Calculated properties

At the r²SCAN+rVV10 level, PdTaVS6 in Cm, monoclinic (remark: the magnetic order is undecided) shows a net magnetic moment of 0.01 μB/atom.

According to r2SCAN, Ca5Bi3 in P6_3/mcm, hexagonal has a net magnetic moment of 0.12 μB/atom.

At the r2SCAN level, Sr4P6N12Se in I-43m, cubic shows a net magnetic moment of 0.00 μB/atom.

At the r²SCAN+rVV10 level, Bi2O3 in I4/mmm, tetragonal shows a net magnetic moment of 0.00 μB/atom.

According to r²SCAN+rVV10, FrPaO3 in Pm-3m, cubic has a net magnetic moment of 0.00 μB/atom.

According to r²SCAN+rVV10, RbNa3Th2P4 in P-3m1, trigonal has a net magnetic moment of 0.00 μB/atom.

At the r2SCAN level, ZrSnO4 in Cmmm, orthorhombic shows a net magnetic moment of 0.00 μB/atom.

According to PBEsol, Re51Sn in P-6, hexagonal has a net magnetic moment of 0.00 μB/atom.

According to r2SCAN, Nb5Cu4Si4 in I4/m has a net magnetic moment of 0.00 μB/atom.

At the r2SCAN level, ZrAs2O7 in P2_12_12_1, orthorhombic shows a net magnetic moment of 0.00 μB/atom.

According to r2SCAN, Ce2ThO6 in P-3m1, trigonal has a net magnetic moment of 0.00 μB/atom.

At the PBE level, Ba2CaAl2Si2 in Immm, orthorhombic shows a net magnetic moment of 0.00 μB/atom.

At the r²SCAN+rVV10 level, Ba2PdTe in R-3m, rhombohedral shows a net magnetic moment of 0.00 μB/atom.

According to PBE, RbBaNi4As4 in P4/mmm, tetragonal has a net magnetic moment of 0.00 μB/atom.

According to PBEsol, thiogallate-type CdAl2S4 has a net magnetic moment of 0.00 μB/atom.

According to r²SCAN+rVV10, NaInGeO4 in Pnma, orthorhombic has a net magnetic moment of 0.00 μB/atom.

According to r²SCAN+rVV10, HoScBr2Cl4 in F222 (remark: 4f moments left out) has a net magnetic moment of 0.00 μB/atom.

At the r2SCAN level, Li3(SO4)I in P6_3mc, hexagonal shows a net magnetic moment of 0.00 μB/atom.

According to r²SCAN+rVV10, InSBr in P2_1/m, monoclinic has a net magnetic moment of 0.00 μB/atom.

At the r²SCAN+rVV10 level, Ca3Be4Zn2As6 in C2/c, monoclinic shows a net magnetic moment of 0.00 μB/atom.

According to r²SCAN+rVV10, K2SiS3 in C2/m, monoclinic has a net magnetic moment of 0.00 μB/atom.

At the r2SCAN level, MgNi2Ge in Fm-3m, cubic shows a net magnetic moment of 0.00 μB/atom.

According to vdW-DF3-opt2, SrIF in P4/nmm, tetragonal has a net magnetic moment of 0.00 μB/atom.

At the r2SCAN level, ScIrB4 in Cmmm shows a net magnetic moment of 0.00 μB/atom.